Simulation summary

We ran MACE-MPA-0+D3(BJ) (machine-learned potential) on a 2D sheet of 1T-hafnium(IV) selenide in P3̄m1, #164 (4 layers) and found that its cleavage energy is 0.49 J/m2.